First-principles data

compound & system & method & length of the defect's N-N bond [Å] \\
\hline
2H-AlN & N self-interstitial (N$_{i}$), charge state +1, Cs symmetry & RPBE at r2SCAN's lattice & 1.283 \\